DFT results

At the RPBE//rev-vdW-DF2 level, the reaction Al(iPr-amd)(C2H5)2* → Al(C2H5)2* + iPr-amd* on Al/Cu-terminated η2-CuAl(001) (axes b < c < a) (iPr-amd: N,N'-diisopropylacetamidinate) (remark: this method puts whole depositions too far uphill) shows a reaction energy with each species adsorbed separately of -1.21 eV. According to r2SCAN-D4//ωB97X-D3(BJ), the process e⁻ + Cr(C$_6$H$_6$) → Cr⁻ + C$_6$H$_6$ (DEA, gas phase) (remark: not checked against measurements) has a thermochemical onset at 0 K of -0.06 eV. At the r2SCAN ΔSCF on r2SCAN+rVV10 geometries level, a Si atom (in F3Si; bonded to 3 F, and to O of the surface) of reacted SiF4 (split into F3Si (on O) and F (on In)) on uncovered (111) face of In$_2$O$_3$ in its bixbyite form (coverage 0.56 per nm²) (remark: its lab check passed, but had no case like this; other products may be lower) shows a binding energy E$_b$ of the silicon 2p3/2 level with respect to the vacuum level of the surface without adsorbates (calibrated to one measured line) of 108.98 eV. According to rev-vdW-DF2, the band of the Si-O stretch of OH bonded to Hf and Si (one mode per cell) at the reacting site after the step O-H* + HfCl4 → O-HfCl3* + HCl on amorphous SiO2 with 4.1 OH per nm² (1.5 nm² cell) (remark: one small patch, and a learned potential made the glass; the product may have lower forms) has an average bond length for the stretching mode of 1.687 Å.